Calculated properties

K1 O6 Ru2 Sc1 (P4/mmm) by MACE-MPA-0 (machine-learned potential) (remark: without LO-TO splitting) -> highest zone-center phonon frequency 776 cm-1
Ga1 N2 Y1 (I41/amd) by PET-OMat-S (machine-learned potential) (remark: without LO-TO splitting) -> highest zone-center phonon frequency 605 cm-1